formula & case & theory & remark & result \\
\hline
F on O's site in amorphous In2O3 & mean over sites, Fermi level at the conduction band minimum, against ½F2 and ½O2 & DD-PBE0 & a learned potential made the glass; not checked against measurements; some sites trap no further electrons & ΔE_f (charge +1) -1.28 eV \\
gas-phase dissociative electron attachment e⁻ + Mo(EtCp)(CO)2 → Mo(EtCp)(CO)⁻ + CO & - & ωB97M-V//ωB97X-D3(BJ) & not checked against measurements; a ground state's spin is unsure & 0 K thermochemical limit for the reaction 1.28 eV \\